{"formula": "cubic Cu", "sg": "Fm-3m", "case": "atomic P adsorbate on the (111)-oriented surface, (332) vicinal, no reconstruction, B step close-packed with triangular microfacet, terrace 11.7 Å, θ = 1 P per 7.6 Å of step, step-bound P in fcc hollow, Cu coordination 1 (terrace), 2 (step edge)", "xc": "DFT (PBEsol)", "height relative to the unrelaxed step edge [Å]": 1.47, "lateral position relative to the bulk-terminated step edge (lower-terrace side positive) [Å]": -0.77, "shortest phosphorus-copper distance [Å]": 2.18}
{"formula": "cubic W", "sg": "Im-3m", "case": "atomic C adsorbate on the (110)-oriented surface, unreconstructed vicinal (5 4 -1) surface, steps along [1-11], terrace width 11.6 Å, one C per 8.2 Å of step length, C at a step site, bound to 1 step-edge and 2 terrace W atoms", "xc": "DFT (PBEsol)", "height relative to the unrelaxed step edge [Å]": 0.99, "lateral position relative to the bulk-terminated step edge (lower-terrace side positive) [Å]": -1.34, "shortest carbon-tungsten distance [Å]": 1.99}